Calculated properties

With HSE06 ΔSCF on r2SCAN+rVV10 geometries, we obtain for a Cl atom (in Cl3HMoO2; bonded to Mo; accepting 2 H bonds from O; one of 2 alike) of the adsorbed product of the step O-MoCl4* + H2O2 → O-MoCl3(OOH)* + HCl (earlier: MoCl5 binds at O-H and loses Cl as HCl) on (101)-oriented α-cristobalite SiO2 with a single-silanol surface concentration of 4.9 × 10¹⁴ cm⁻² (θ = 0.61 nm⁻²) (remark: its lab check passed, but had no case like this; the product may have lower forms) an E_B(Cl 2p3/2) (adsorbate-free surface E_vac = 0, calibrated to one experimental line) of 204.67 eV. Calculations on Be on Ga's site next to Te on Sb's site in zinc-blende GaSb (space group F-43m) (charge 0, C3v symmetry, local vibrational mode: the highest of 2, 2-fold degenerate) with PBEsol at r2SCAN's lattice yield a harmonic mode frequency ω (64-site supercell, Brillouin zone sampled at one point) of 451 1/cm.